At the optB86b-vdW level, trigonal ReNbS2Se2 (P3m1) shows a density of states within about 0.2 eV of the Fermi level of 0.761 states/eV per atom, a spin polarisation near the Fermi level of 5.59 % and a largest spin moment on one atom of 0.154 μB.
According to DFT (LDA), trigonal Ge2Sb2O5 (P-3m1) has a density of states within about 0.2 eV of the Fermi level of 0.099 states/eV per atom.
According to DFT-PBEsol, cubic BiSi3 (Im-3m) has a density of states within about 0.2 eV of the Fermi level of 0.541 states/eV per atom.
At the DFT-PBE level, tetragonal Zr2CTe2 (I4/mmm) (remark: doubtful) shows a density of states within about 0.2 eV of the Fermi level of 0.268 states/eV per atom.